First-principles data

DFT (PBEsol) gives trigonal TiHf2Pb3O9 (P3m1) an elastic Debye temperature of 286.9 K.
r2SCAN meta-GGA gives NbZn (P4/mmm) a resistivity times mean free path, ρλ (in the basal plane) of 8.099 10⁻¹⁶ Ω m² and a resistivity times mean free path, ρλ (along c) of 24.05 10⁻¹⁶ Ω m².
r2SCAN meta-GGA predicts that monoclinic TaBiSrBaO6 (Cm) has a lattice constant a of 10.31 Å, a lattice constant b of 5.982 Å, a lattice constant c of 6.050 Å, a density of 7.722 g/cm³, a mean distance to the nearest neighbour of 2.139 Å and a β of the conventional cell of 124.9 °.
HSE06 hybrid DFT predicts that orthorhombic SnZn2Ti2 (Cmmm) has a formation energy of -0.22 eV per atom.
r2SCAN meta-GGA predicts that cubic Cu4AgTi (F-43m) (+3% shear strain between [001] and [110]) has a lowest optical phonon at the zone centre (negative if imaginary) of 94.85 cm⁻¹.
r2SCAN meta-GGA predicts that monoclinic Zn3MgTeSe3 (Pm) has a lowest optical phonon at the zone centre (negative if imaginary) of 53.10 cm⁻¹.
vdW-DF3-opt2 predicts that CsCuC2 (P4/mmm) has a formation energy of 0.26 eV per atom.
DFT (PBEsol) gives orthorhombic Ga2InP3 (Imm2) a bulk modulus of 78 GPa.
HSE06 hybrid DFT predicts that TaPt (Cmcm) (-3% biaxial strain in the (010) plane) (remark: doubtful) has an energy relative to the unstrained cell of 41.12 meV/atom.
r2SCAN meta-GGA gives rhombohedral InAuS2 (R-3m) (+1% uniaxial strain along [0001]) a mean transverse strain of -0.454 %.
r2SCAN meta-GGA predicts that tetragonal ZnAg2 (I4/mmm) (+2.4% biaxial strain in the (100) plane) has a volume of 16.3 Å³ per atom.
SevenNet-l3i5 (machine-learned potential) gives monoclinic LiYCaS3 (C2/m) a bulk modulus of 59 GPa.
PET-OMat-S+D3(BJ) (machine-learned potential) predicts that tetragonal AuSr2LiO4 (P4/mmm) has an elastic constant C44 of 36.51 GPa, a Poisson's ratio (Hill average) of 0.282, a longitudinal speed of sound in a polycrystal of 4.869 km/s, a transverse speed of sound in a polycrystal of 2.683 km/s and an elastic Debye temperature of 370.2 K.
DFT (PBEsol) gives TiPt6Pd (P4/mmm) (+2% biaxial strain in the (001) plane) (remark: without LO-TO splitting) a highest zone-center phonon frequency of 196 cm⁻¹.
AM05 predicts that trigonal ZnPt2LaSi2 (P-3m1) has a density of states within about 0.2 eV of the Fermi level of 0.458 states/eV per atom.
WC predicts that trigonal Sn2AuIn2 (P3m1) has a calculated band gap of 0.00 eV.